Compound	System	Functional	Remark	Thermochemical threshold energy at 0 K [eV]
the gas-phase dissociative ionization e⁻ + RuH(iPr-amd)(CO)2 → RuH(CO)2⁺ + iPr-amd + 2 e⁻	iPr-amd: N,N'-diisopropylacetamidinato	ωB97M-V//ωB97X-D3(BJ)	not checked against measurements	11.48
gas-phase dissociative ionization e⁻ + IrCp(CO)(thf) → IrCp(CO)⁺ + THF + 2 e⁻	thf: tetrahydrofuran	r2SCAN-D4//ωB97X-D3(BJ)	not checked against measurements	8.14